NdFeSi (P4/nmm)
functional: r²SCAN
product of resistivity and electron mean free path along the least favourable axis: 35.2 ×10⁻¹⁶ Ω m²

La8P3NSe4 (R-3m)
functional: r2SCAN+rVV10
L* (CIELAB colour): 52
CIE 1976 a* coordinate: -9
yellowness (b*): -11
C*ab: 15

rhombohedral Sr₃Ir₇Ga₂ (R3̄m)
functional: r²SCAN
interband ε2 at 3 eV: 11
interband ε2 at 5 eV: 6.4

tetragonal NaBiCr₂O₈ (I4̄m2)
functional: r²SCAN
distance to the convex hull: 0.0 meV per atom
crystal binding energy relative to isolated atoms: 4.57 eV/atom
mass density: 4.66 g/cm³
formation energy per atom including spin-orbit coupling: -1.768 eV/atom

PuBr2Cl5 (C2/m)
functional: r2SCAN+rVV10
m*_DOS (electrons): 15 m0
effective density of states for electrons at T = 300 K: 1.4e+21 cm^-3
energy offset of the next same-spin conduction band: 0.02 eV
effective mass (holes): 3.9 m0
hole DOS effective mass: 10 m0
effective density of states in the valence band at 300 K: 8.2e+20 cm^-3

orthorhombic sodium iodate (NaIO₃) (Pnma)
functional: r²SCAN
electron mass parallel to the b-axis: 0.83 m0
electron effective mass along a: 1.6 m0
electron effective mass along c: 2.5 m0

La2Pt5Ge (Cm)
functional: r²SCAN
atomic volume: 21 Å^3/atom

Sc4TiAl5 (P4/mmm)
functional: r²SCAN
bulk modulus B0: 86 GPa

HfZr2Ru5Si2 (P4/mbm)
functional: r²SCAN
elastic constant C11: 363 GPa
elastic constant C12: 130 GPa
elastic constant C13: 157 GPa
elastic constant C33: 348 GPa
elastic constant C44: 124 GPa
elastic constant C66: 140 GPa

tetragonal MgZrNi₂Sb₂ (I4̄2d)
functional: r²SCAN
mean net atomic charge of Mg from Bader analysis: 1.62 e
mean net atomic charge of Zr from Bader analysis: 1.56 e
mean net atomic charge of Ni from Bader analysis: -0.88 e
mean net atomic charge of Sb from Bader analysis: -0.71 e

monoclinic Cs₂RbKV₂O₇ (C2/m)
functional: r²SCAN
nearest-neighbour V–O distance: 1.69 Å
nearest-neighbour Rb–O distance: 2.79 Å
nearest-neighbour K–O distance: 2.83 Å
nearest-neighbour Cs–O distance: 2.97 Å

orthorhombic NiNpSn₂O₈ (Cmmm)
functional: r2SCAN+U shifted to the HSE06 gap
direct absorption edge (α = 1 μm⁻¹): 3.44 eV
calculated optical absorption onset relative to Eg: 0.29 eV
direct absorption edge (α = 10 μm⁻¹): 3.81 eV
coefficient of direct absorption for 589 nm light: 0.00 per μm
η_max of an ideal 0.5 μm thick solar cell (direct transitions only): 1.4 %

orthorhombic CrMnFe₂ (Immm)
functional: r²SCAN
abs. cross section per particle volume (small sphere in water, 400–700 nm): 10 μm²/μm³
abs. cross section per particle volume (small sphere in water, 700–1350 nm): 3.4 μm²/μm³

rhombohedral AgBiIn₄Se₈ (R3m)
functional: r2SCAN+rVV10
nearest-neighbour Ag–Se distance: 2.59 Å
nearest-neighbour In–Se distance: 2.62 Å
nearest-neighbour Bi–Se distance: 2.83 Å

KNaBr2 (R-3m)
functional: r2SCAN+rVV10
me*: 0.36 m0

tetragonal ordered Mg₀.₅Cd₀.₅S (I4̄2d)
functional: r²SCAN
shear modulus G: 19.0 GPa
E: 51.6 GPa
Poisson's ratio: 0.36
mass density: 3.48 g/cm³
hydrostatic bulk modulus: 60.0 GPa
Ranganathan–Ostoja-Starzewski anisotropy index: 1.3